Calculated properties

| crystal | theory | remark | activation barrier relative to the adsorbed reactant [eV] |
|---|---|---|---|
| dissociation of adsorbed CH<sub>3</sub>CH into adsorbed CH<sub>2</sub>CH and H on Ru(0001) | optB88-vdW//rev-vdW-DF2 | the same calculation in rev-vdW-DF2 missed its lab check | 0.40 |